Calculated properties

compound; symmetry; functional; remark; mean hole mass [mₑ]; experimental value
SrSnF6; #163; r2SCAN, averaged at 300 K, over all directions; or more; 50.00; -
ZnBeO2; Pna21; r2SCAN, averaged at 300 K, over all directions; -; 2.36; -
GeAs2O7; P-1; r2SCAN+rVV10, averaged at 300 K; -; 6.30; -
InAsO4; Pnma; r2SCAN+rVV10, averaged at 300 K; -; 2.96; -
InSnAsO6; #163; r2SCAN+rVV10, averaged at 300 K; -; 5.68; -
carborundum; #36; r2SCAN, averaged at 300 K, over all directions; -; 0.77; SiC (6H, P63mc): hole mass 1 m_e (p-type, Hall measurements)
KNa3Sr2Te2I4; #12; r2SCAN+rVV10, without spin-orbit coupling, averaged at 300 K, over all directions; -; 1.14; -
As2S9; #155; r2SCAN+rVV10, without spin-orbit coupling, averaged at 300 K, over all directions; -; 6.72; -